Crystal; Space group; Case; Method; Remark; Result
PdPtZnGa; F-43m; Ga migration by the interstitial mechanism, path: the easiest; r2SCAN on a learned potential's paths; -; migration barrier Em 0.27 eV
AlCdCuTe₃; Cm, No. 8; vacancy on the Te sublattice, Wyckoff position 2a (0.83, 0, 0.61); r2SCAN+rVV10 with HSE06 band edges; further charges may be stable; "charge-state transition level (0/2-) referenced to the VBM 1.04 eV; charge-state transition level (0/2-) under the CBM 0.47 eV"
3C-SiC; -; interstitial Ni diffusion, q=0; DFT-r2SCAN; -; migration barrier in all three dimensions 2.40 eV
NbAl₃Ca₃Si₂O₁₄; P321, No. 150; B-for-Si substitution, under the most favorable growth conditions for the defect; r2SCAN with HSE06 band edges; -; formation energy (EF = Eg/2) 0.58 eV